Calculated properties

Co₂AuCu₃Sn₆ in P312, no. 149 by PBEsol -> density of states within about 0.4 eV of the Fermi level 0.515 states/eV per atom
LiZn₂O₃ in C2/c, no. 15, under uniaxial strain of -2.4% in the [010] direction by r2SCAN (remark: doubtful) -> density of states within about 0.4 eV of the Fermi level 0.522 states/eV per atom
Hf2WVO8 in C2/m, -3% biaxial strain in the (001) plane by PBEsol -> density of states within about 0.4 eV of the Fermi level 0.430 states/eV per atom, spin polarisation near the Fermi level 53.60 %, largest spin moment on one atom 2.013 μB
Re₂MoO₉ in P-3m1, no. 164 by PBEsol -> density of states within about 0.4 eV of the Fermi level 0.183 states/eV per atom
ZrTi7Si8 in Amm2 by r2SCAN+rVV10 -> density of states within about 0.4 eV of the Fermi level 0.520 states/eV per atom
Sn2GePb5 in P3m1 by r2SCAN -> density of states within about 0.4 eV of the Fermi level 0.244 states/eV per atom
WSe₃ in P6/mmm, no. 191 by PBE -> density of states within about 0.4 eV of the Fermi level 0.719 states/eV per atom
TaCr₅N₆ in P-6m2, no. 187, (0001) biaxial strain, ε = -3% by r2SCAN -> density of states within about 0.4 eV of the Fermi level 0.584 states/eV per atom
HfZrN₂ in P-6m2, no. 187 by PBE -> density of states within about 0.4 eV of the Fermi level 0.266 states/eV per atom, energy relative to the P3m1 order 0.667 meV/atom
sigma-Ta2Al in P42/mnm by PBE -> density of states within about 0.4 eV of the Fermi level 0.621 states/eV per atom
HfTiTa2Nb2C6 in P3m1, +2.4% uniaxial strain along [0001], other dimensions held by PBEsol -> density of states within about 0.4 eV of the Fermi level 0.313 states/eV per atom, energy relative to the unstrained cell 10.52 meV/atom, uniaxial stress, positive in tension 12.63 GPa
HfNbVWO₈ in Pmmm, no. 47 by r2SCAN -> density of states within about 0.4 eV of the Fermi level 0.365 states/eV per atom, spin polarisation near the Fermi level 50.62 %, largest spin moment on one atom 1.373 μB
Cr2AgTe4 in Fd-3m, +1% biaxial strain in the (001) plane by PBEsol -> density of states within about 0.4 eV of the Fermi level 0.329 states/eV per atom, spin polarisation near the Fermi level 37.81 %, largest spin moment on one atom 2.905 μB, energy relative to the unstrained cell 1.002 meV/atom, mean in-plane stress, positive in tension 0.635 GPa
SbB₅N₆ in P3m1, no. 156 by PBE+D3(BJ) -> density of states within about 0.4 eV of the Fermi level 0.060 states/eV per atom
TaNb6C7 in R-3m, on the lattice of TaNb6N7 by PBE -> density of states within about 0.4 eV of the Fermi level 0.353 states/eV per atom
KMo₂O₄ in Fd-3m, no. 227 by SCAN (remark: not the ground state; doubtful) -> density of states within about 0.4 eV of the Fermi level 0.416 states/eV per atom, spin polarisation near the Fermi level 96.76 %